Calculated properties

At the PBE level, B2 RhY (1 1 0) [Pm-3m] (film thickness 12.0 Å) shows a computed energy gap of 0.0 eV.
According to HSE03, the (11-20) surface of GaInAsBi [P3m1] (6.5 Å film) has a computed energy gap of 0.8 eV.
At the HSE06 level, SnBeAs2 (11-20) [R3m] (film thickness 6.0 Å) (remark: doubtful: the gap is so narrow that the bands may be crossed or inverted) shows a computed energy gap of 0.1 eV.
According to PBE0, InScN2 [P4/mmm] has a computed energy gap of 2.4 eV.
At the HSEsol level, Cd2SrAs2 (0001) [P-3m1] (film thickness 22.0 Å) shows a computed energy gap of 1.0 eV.
According to PBE, C2GeSi5 [Cm] has a computed energy gap of 0.0 eV.
At the HSE06@PBE level, gallium phosphide (GaP) [R-3m] shows a computed energy gap of 1.4 eV. In experiments on GaP (sphalerite), the band gap is 2.3 eV.
According to PBE0@PBE, the (010) surface of Rb2S [Pnma] (5.0 Å film) has a computed energy gap of 2.6 eV.